According to DFT (r2SCAN), the Sr_Hf–H_i center in monoclinic hafnia [P21/c, monoclinic] (charge -1, C1 symmetry, atom: the defect's H, with 1 O, 1 Hf and 1 Sr as neighbours) has a distance H···O (to the nearest acceptor that the O-H faces) of 1.95 Å, a distance O···O (to the nearest acceptor that the O-H faces) of 2.54 Å and an angle O-H···O (to the nearest acceptor that the O-H faces) of 117 degrees. At the transition-state theory on optB88-vdW//r2SCAN+rVV10 level, the reaction O-H* + Ru(tmm)(CO)3 → O-Ru(CO)3(tmm·H)* (Ru(tmm)(CO)3 = tricarbonyl(trimethylenemethane)ruthenium) at a full inhibitor layer of butanoic acid (bound by nPrCOOH + OH* → C4H7O2* + H2O; 3.4 per nm²), less one molecule per cell, on amorphous SiO2 with 4.1 OH per nm² (1.45 nm² cell, gas at 10 Pa) (remark: not checked against measurements; an unconfirmed saddle; one patch of a glass that a learned potential made; the product can fall back, so it assumes a further step that takes 1 s; the slab has a lower form; with estimated vibrations) shows a log10 of the net rate per site in s⁻¹, ignoring competing reactions (150 °C) of -3.9, a log10 of the net rate per site in s⁻¹, ignoring competing reactions (250 °C) of -5.7 and a log10 of the net rate per site in s⁻¹, ignoring competing reactions (350 °C) of -7.1. According to ωB97M(2)//PBE0-D3(BJ), the gas-phase reaction LaEt3 → LaHEt2 + C2H4 (remark: not checked against measurements; the saddle lies below the separated products) has an activation enthalpy at 298 K (one step) of 83.3 kJ/mol. According to r2SCAN+rVV10, H2O on clean Ir(111) (coverage 0.98 per nm², intact) has a shortest bond from adsorbate O to surface Ir of 2.26 Å and a largest change in O-H bond length on adsorption of 0.010 Å. According to r2SCAN-D4//rev-vdW-DF2, solid Ga(C8H19N2)Cl2 (C8H19N2 has SMILES CN(C)CC[N-]C(C)(C)C) (molecular crystal, space group P21, 2 formula units per primitive cell, hypothetical packing copied from the Al analogue) (remark: the same calculation in rev-vdW-DF2 missed its lab check on differences between like compounds) has a static sublimation energy (no vibrations) of 109.5 kJ/mol, a sublimation enthalpy at 298 K (estimated as the static energy minus 2RT) of 104.5 kJ/mol and a D4 dispersion part of the static sublimation energy of 55.8 kJ/mol. At the r2SCAN+rVV10 level, clean C54-TiSi2(001) with adsorbed SiF2 (coverage 0.64 per nm², intact) (remark: the thin slab distorts; the surface is metastable, as it has a lower form; a bond of the surface opens) shows a deformation energy of the surface of 0.35 eV, a deformation energy of the adsorbate of 0.20 eV, an interaction energy of the deformed adsorbate and surface of -3.20 eV, a nonlocal dispersion term of the adsorption energy of -0.21 eV, a zero-point energy change on adsorption of 0.06 eV and a highest harmonic wavenumber of the adsorbate of 870 cm-1. At the optB88-vdW//rev-vdW-DF2 level, H scission step AlH3(N(CH3)3)* → AlH2(N(CH3)3)* + H* on the (111) facet of Rh (remark: the same calculation in rev-vdW-DF2 missed its lab check; it probably has a faster way to split) shows an activation barrier from the adsorbed reactant of 0.05 eV and an energy of the transition state relative to the gas-phase reactant of -3.78 eV. At the r2SCAN+rVV10 level, the reaction Si-O + NH3 → Si-NH2 + H-O of one molecule with one Si-O bond in SiOCN (amorphous, 11 at% H, model formula Si40O40N18C10H14) (at one 1.68 Å bond picked for a low transition state, with the attacked Si bonded to 2 O, 1 N and 1 C, and the leaving O to 2 Si at an angle of 153° to the bond, at the transition state) (remark: the glass is a bond-switching model; the highest of 2 saddles) shows a Bader charge of the attacked Si of 3.03 e, a Bader charge of the leaving O of -1.57 e, a Bader charge of the molecule's N of -1.44 e and a Bader charge of the transferred H of 0.51 e. According to rev-vdW-DF2, adsorbed CH3 on Pt(111) (remark: this method missed its lab check on binding energies) has a harmonic free energy of adsorption at 10 Pa (200 °C) of -1.08 eV, a harmonic free energy of adsorption at 10 Pa (300 °C) of -0.85 eV and a harmonic free energy of adsorption at 10 Pa (400 °C) of -0.63 eV. At the optB88-vdW//rev-vdW-DF2 level, CO2* → CO* + O* on Si-terminated tetragonal MoSi2(112) with 7.3 O/nm² preadsorbed (1.24 nm² cell) (remark: not checked against measurements; the surface itself rearranges; the layer rearranges into a lower form than its reference; the layer has a lower arrangement that the search missed; may include a further rebuilding of the surface) shows a reaction energy (each species adsorbed separately) of -0.61 eV. According to CCSD(T)//ωB97X-D3(BJ), O⁻ formation from gaseous SeO3 by electron-induced ion-pair dissociation, leaving SeO2⁺ (remark: not checked against measurements) has a thermochemical threshold energy at 0 K of 12.40 eV. According to r2SCAN+rVV10, the band of the antisymmetric N-H stretch of weakly hydrogen-bonded NH2 bonded to Si (2 modes per cell) at the reacting site after the step N-MoF5* + N2H4 → N-MoF4(NHNH2)* + HF (earlier: MoF6 binds at N-H and loses F as HF; one surface proton had also moved) on β-Si3N4(0001) with NH2 and NH coverages of 6.0 and 6.0 nm⁻² (1.5 nm² cell) (remark: the product may have lower forms) has a mean length of the stretching bonds of 1.011 Å, a Cartesian force constant between the bond's two atoms (along the bond) of 42.0 eV/Å² and a hydrogen-bond length from H to N of 2.32 Å. At the r2SCAN+rVV10 level, a surface Ti atom (bonded to 5 N, and to Cl of the adsorbate; level with the adsorbate-free surface's top heavy atom; one of 4 alike) beside intact adsorbed MoCl5 on bare TiN (100) substrate (coverage 0.86 per nm²) (remark: may be in another magnetic state) shows a shortest bond length Ti-N of 2.10 Å, a longest bond length Ti-N of 2.16 Å and a bond length Ti-Cl (to the adsorbate) of 2.43 Å. At the r2SCAN+rVV10 level, the etch step (*Si)2(*SiF)GeF + H(g) → (*Si)2GeHF + *SiF• (H• breaking the Ge-Si dimer bond, from the Ge side) on Si0.5Ge0.5(100)-(2×1), with one F on each dimer atom (at a site where one Ge atom starts bonded to F at 1.74, Si at 2.40, Si at 2.41, Si at 2.46 Å, 1.22 nm² cell) (remark: not checked against measurements; one random arrangement of the alloy) shows a reaction energy (from the separated reactants to the product) of -1.44 eV. At the hybrid DFT (HSE06) level, P42/nmc Hf0.5Zr0.5O2 containing 12.5 cation% Nb and compensating cation vacancies on 3.12% of the cation sites (stress-free, one quasi-random Zr14Hf13Nb4O64 cell) (remark: not checked against measurements; the tetragonal cell is distorted, and is tetragonal only on average) shows a shortest edge of the pseudocubic cell of 5.055 Å, a middle edge of the pseudocubic cell of 5.071 Å and a longest edge of the pseudocubic cell of 5.214 Å. At the DFT (r2SCAN) level, the coincidence interface of Ir(111) with two sheets of graphene (matched at 13:16 surface cells, rotated by 13.9°, graphene strained by -0.5% and -0.5%) (remark: this method missed its lab check; an idealized interface) shows a work of adhesion of 0.13 J/m². At the hybrid DFT (HSE06) level, Co on Ga's site in GaAl7N8 [Cm] (an ordered alloy) (remark: this method missed its lab check on levels) shows a zero phonon line (electron capture at charge 0) of 3.19 eV, a relaxation energy (electron capture at charge 0) of 0.64 eV, a mean phonon energy (electron capture at charge 0) of 90 meV, a lower bound on the Huang Rhys factor (electron capture at charge 0) of 7.1, a classical barrier to nonradiative capture (electron capture at charge 0) of 2.55 eV and an emission peak if radiative (electron capture at charge 0) of 2.55 eV. At the DFT (r2SCAN) level, an interstitial O2 molecule in a-GaZnO with Ga:Zn = 5:1 (charge -2, as a peroxide ion, with O bonded to Ga at 2.00 Å, Zn at 2.30 Å, and O bonded to Ga at 2.01 Å, Ga at 2.07 Å) (remark: a learned potential made the glass) shows a O-O bond length of 1.480 Å, a highest harmonic wavenumber of the defect's atoms, with the host held of 871 cm-1 and a mean Bader charge of that O of -0.72 e. At the r2SCAN + a Boltzmann size-effect model level, CRu3Sc [Pm-3m, cubic] ((001) top surface, current along [100], single crystal with fully diffuse surfaces) (remark: not checked against measurements; its bulk resistivity comes from a calculation that missed its lab check) shows a thin-film resistivity at 295 K (5 nm thick) of 31.0 μΩ cm, a thin-film resistivity at 295 K (10 nm thick) of 22.0 μΩ cm and a thin-film resistivity at 295 K (20 nm thick) of 17.2 μΩ cm. At the DFT (r2SCAN) level, the Au_Si–In_Si center in diamond cubic silicon (net spin 2 μB at charge 0 and 1 μB at charge -1) (remark: the spin is unsure; a lower electronic state was found; such values missed their lab check) shows an emission width at 0 K (electron capture at charge 0) of 0.05 eV and an emission width at 0 K (hole capture at charge -1) of 0.09 eV. According to DFT (r2SCAN), monoclinic Hf0.5Zr0.5O2, space group P21/c, with C substituted on 3.12% of the cation sublattice (stress-free, one quasi-random Zr16Hf15CO64 cell) (remark: not checked against measurements) has a mean optical permittivity of 4.62. At the hybrid DFT (HSE06) level, a Ga dangling bond with two As and one O back-bond near the Al2O3/cation-terminated In0.5Ga0.5As(001) interface (0.5 Å into the In0.5Ga0.5As from interface 2, the lower cation-terminated (001) face of In0.5Ga0.5As against Al2O3, total charge +1, reaction: Ga-H + H on an anion → bare Ga + H2) (remark: one path at one site in one model; not checked against measurements) shows a forward barrier of 0.91 eV, a reverse barrier of 0.30 eV and a reaction energy (final less initial state) of 0.61 eV. At the PBEsol (partly with r2SCAN force constants) + T-matrix and Boltzmann transport level, Sc on Sn's site in rutile SnO2 [P42/mnm] (charge -1, no free-carrier scattering, averaged over directions) (remark: the same calculation in r2SCAN missed its lab check on dopants that give free carriers; the defect's scattering is probably a little low) shows a threshold defect concentration (lowering the lattice thermal conductivity at 300 K by 10%) of 9.7e+19 cm⁻³. According to binary-encounter-Bethe (BEB) theory on Hartree-Fock orbitals with an ωB97M-V threshold, gaseous ReS3 (name: rhenium trisulfide) (remark: not checked against measurements; its ionization threshold is unsure; Hartree-Fock's electronic state may differ from DFT's) has a total electron-impact ionization cross section at 70 eV of 14.3 Å², a total electron-impact ionization cross section at 100 eV of 13.6 Å², a total electron-impact ionization cross section at 200 eV of 10.4 Å², a total electron-impact ionization cross section at 500 eV of 5.92 Å² and a total electron-impact ionization cross section at 1000 eV of 3.55 Å². According to HSE06 + Boltzmann transport with a constant mean free path, Al9Sr5 [R-3m, rhombohedral] (r2SCAN structure) (remark: the same calculation in r2SCAN missed its lab check; so anisotropic that a polycrystal's value can lie far from the mean) has an apparent carrier density from the size of the mean Hall coefficient at 295 K of 1.01 ×10²² cm⁻³ and a Hall mobility at 295 K per nm of mean free path of 2.31 cm²/(V s). According to optB88-vdW//r2SCAN+rVV10, the reaction O-H* + Ru(tmm)(CO)3 → O-Ru(CO)3(tmm·H)* (Ru(tmm)(CO)3 = tricarbonyl(trimethylenemethane)ruthenium) at a full inhibitor layer of acetylacetone (enol) (bound by Hacac + OH* → C5H7O2* + H2O; 2.0 per nm²) on amorphous TiO2 with 4.1 OH per nm² (1.46 nm² cell) (remark: not checked against measurements; from a constrained structure, not a true saddle; one patch of a glass that a learned potential made) has a transition-state energy (relative to the separated reactants) of 0.38 eV, an activation barrier (from the adsorbed state) of 1.41 eV and a shift of the transition-state energy by the inhibitor (inhibited less uninhibited surface, each at its best site) of 0.28 eV. According to HSE06+rVV10 on r2SCAN+rVV10 geometries, one antimony atom on an unsupported 1H-phase WS2 monolayer with one sulfur vacancy on the upper side (where it lands from above, in a periodic sheet of 80 atoms) has a highest filled level relative to the vacuum (on the atom's side) of -6.00 eV and a lowest empty level relative to the vacuum (on the atom's side) of -5.40 eV. According to r2SCAN+rVV10, La,Ta co-doped antipolar orthorhombic Pbca ZrO2 with 3.12% La and 3.12% Ta on the cation sites (stress-free, one quasi-random Zr30LaTaO64 cell) (remark: not checked against measurements) has a shortest edge of the pseudocubic cell of 5.049 Å, a middle edge of the pseudocubic cell of 5.098 Å and a longest edge of the pseudocubic cell of 5.269 Å. According to r2SCAN+rVV10, isolated Nb atom on defective free-standing ML GaS (one V_S, upper face) (remark: not checked against measurements; the atom pulls one of the sheet's from its place; leaving the opening costs more) has a barrier to pass through the sheet from its deepest site of 3.11 eV. According to r2SCAN (VASP), Sb-site Sn at the (111) ISF in AlSb (aluminum antimonide) [F-43m, cubic] (charge -1, relative to its site in the bulk on the polar fault's lower-energy side) (remark: not checked against measurements; uncertain by about 0.005 eV from the potential step across the fault) has a site energy (0.5 Å from the fault's middle towards the anion face, in hexagonal stacking) of 0.009 eV, a site energy (3.1 Å from the fault's middle towards the cation face, in hexagonal stacking) of 0.006 eV, a site energy (4.0 Å from the fault's middle towards the anion face, in cubic stacking) of 0.005 eV and a site energy (11.2 Å from the fault's middle towards the anion face, in cubic stacking) of -0.001 eV. At the HSE06 on r2SCAN geometries level, an O atom (bonded to 2 In, 1 Ga and 1 Zn; 3.94 Å from the defect) at interstitial H (charge -1; as H on metal; nearest metals In at 1.8 Å, In at 1.9 Å, Ga at 3.1 Å, Ga at 3.3 Å and In at 3.3 Å) in amorphous oxide with a metal composition of In:Ga:Zn = 10:1:1 (remark: such values missed their lab check; a learned potential made the glass; usually not the lowest form at this charge; includes a lasting rearrangement of the glass) shows a quadrupole coupling C_Q of ¹⁷O of -3.06 MHz. At the rev-vdW-DF2//r2SCAN+rVV10 level, the removal of one surface atom as CuCl(g) on Cl adsorbed on clean Cu(111), coverage 1.5 nm⁻² (0.66 nm² cell) (remark: not checked against measurements; an upper bound) shows a removal energy (at the easiest site found, with any ligands taken from the surface) of 3.95 eV.